First-principles data

Formula & Symmetry & System & Functional & Result \\
\hline
AcTe2 & #14 & - & r2SCAN+rVV10 & calculated density 7.69 g/cm^3; energy relative to competing phases -47 meV/atom; E_coh per atom 4.63 eV per atom \\
Mn4AlBi4 & #87 & - & r²SCAN & calculated density 8.52 g/cm^3; E_coh per atom 2.86 eV per atom; electronic DOS g(E_F) 0.28 per eV per atom \\
YNi4B & #191 & without spin polarization & r²SCAN & calculated density 7.62 g/cm^3; E_coh per atom 5.28 eV per atom; electronic DOS g(E_F) 0.376 per eV per atom \\
SrLa2Ga2O7 & #139 & - & r²SCAN & calculated density 6.68 g/cm^3; energy relative to competing phases 13 meV/atom; E_coh per atom 5.91 eV per atom \\